Formula; Symmetry; Case; Theory; Average distance between the defect B atom and 2 neighboring N atoms [Å]
β-N₄Si₃; P6₃/m; boron-silicon pair (B_Si–Si_N), charge state +2, C1 symmetry; RPBE at r2SCAN's lattice; 1.454